{"compound": "Mg3Al2N4", "space_group": "C2/c", "system": "-0.75% biaxial strain in the (010) plane", "method": "GGA-PBEsol", "maximum first-shell N–neighbour separation r_max [Å]": 2.310, "strain perpendicular to the (010) plane [%]": 0.689}
{"compound": "YSc2In2N5", "space_group": "Cm", "system": "-2% biaxial strain in the (001) plane", "method": "GGA-PBE", "maximum first-shell N–neighbour separation r_max [Å]": 2.532, "strain perpendicular to the (001) plane [%]": 1.648}
{"compound": "TaNb4N5", "space_group": "Amm2", "method": "r²SCAN", "maximum first-shell N–neighbour separation r_max [Å]": 2.250}
{"compound": "Hf2TiCrN4", "space_group": "P2/m", "system": "+1.5% biaxial strain in the (100) plane", "method": "GGA-PBE", "maximum first-shell N–neighbour separation r_max [Å]": 2.244, "strain perpendicular to the (100) plane [%]": -1.111}
{"compound": "Zr3CN2", "space_group": "Immm", "system": "+2% uniaxial strain along [001]", "method": "GGA-PBEsol", "maximum first-shell N–neighbour separation r_max [Å]": 2.332, "average lateral strain [%]": -0.452}
{"compound": "CsReN2F2", "space_group": "C2/c", "system": "-1% uniaxial strain along [100]", "method": "GGA-PBEsol", "maximum first-shell N–neighbour separation r_max [Å]": 1.743, "average lateral strain [%]": 0.258}
{"compound": "In3GaN4", "space_group": "Pm", "system": "-1% biaxial strain in the (010) plane", "method": "GGA-PBEsol", "maximum first-shell N–neighbour separation r_max [Å]": 2.175, "strain perpendicular to the (010) plane [%]": 0.886}
{"compound": "Rb2N2O3Se2S", "space_group": "Pm", "system": "+1.6% biaxial strain in the (001) plane", "method": "GGA-PBEsol", "maximum first-shell N–neighbour separation r_max [Å]": 1.250, "strain perpendicular to the (001) plane [%]": -0.625}
{"compound": "YSc3AlN5", "space_group": "Cm", "system": "-0.5% biaxial strain in the (010) plane", "method": "GGA-PBEsol", "remark": "doubtful", "maximum first-shell N–neighbour separation r_max [Å]": 2.342}
{"compound": "gamma-triphosphorus pentanitride", "space_group": "Imm2", "system": "-3.6% uniaxial strain along [001]", "method": "GGA-PBEsol", "maximum first-shell N–neighbour separation r_max [Å]": 1.748, "average lateral strain [%]": 0.309}
{"compound": "Ti4CN3", "space_group": "Cmmm", "method": "GGA-PBE", "maximum first-shell N–neighbour separation r_max [Å]": 2.160}
{"compound": "ScAlN2", "space_group": "C2/m", "system": "-0.8% biaxial strain in the (010) plane", "method": "GGA-PBE", "maximum first-shell N–neighbour separation r_max [Å]": 2.262, "strain perpendicular to the (010) plane [%]": 0.342}
{"compound": "InGaAl6N8", "space_group": "Pm", "system": "-2.4% uniaxial strain along [010]", "method": "GGA-PBEsol", "maximum first-shell N–neighbour separation r_max [Å]": 2.131, "average lateral strain [%]": 0.587}
{"compound": "ScInAlN3", "space_group": "C2/m", "system": "-3.6% biaxial strain in the (100) plane", "method": "DFT-LDA", "maximum first-shell N–neighbour separation r_max [Å]": 2.497, "strain perpendicular to the (100) plane [%]": 3.406}
{"compound": "HfTi4N5", "space_group": "Immm", "system": "at 16 GPa", "method": "GGA-PBE", "remark": "doubtful", "maximum first-shell N–neighbour separation r_max [Å]": 2.170}
{"compound": "Hf2W2N5", "space_group": "C2/m", "system": "+3% biaxial strain in the (001) plane", "method": "DFT-LDA", "maximum first-shell N–neighbour separation r_max [Å]": 2.258, "strain perpendicular to the (001) plane [%]": -2.062}
{"compound": "YSc2GaN4", "space_group": "C2/m", "system": "-2.4% uniaxial strain along [001]", "method": "GGA-PBEsol", "maximum first-shell N–neighbour separation r_max [Å]": 2.645, "average lateral strain [%]": 0.879}
{"compound": "ZrTi5N6", "space_group": "C2/m", "system": "-1% biaxial strain in the (001) plane", "method": "GGA-PBE", "maximum first-shell N–neighbour separation r_max [Å]": 2.224, "strain perpendicular to the (001) plane [%]": 0.580}
{"compound": "Ca4HfN4", "space_group": "P-1", "system": "-2% biaxial strain in the (100) plane", "method": "r²SCAN", "maximum first-shell N–neighbour separation r_max [Å]": 2.085, "strain perpendicular to the (100) plane [%]": 1.815}
{"compound": "B2NP", "space_group": "Cm", "system": "-2.4% uniaxial strain along [001]", "method": "PBE+D3(BJ)", "maximum first-shell N–neighbour separation r_max [Å]": 1.528, "average lateral strain [%]": 0.548}
{"compound": "AlGa2N3", "space_group": "Cmc21", "system": "+2.4% uniaxial strain along [010]", "method": "GGA-PBEsol", "maximum first-shell N–neighbour separation r_max [Å]": 1.963, "average lateral strain [%]": -0.569}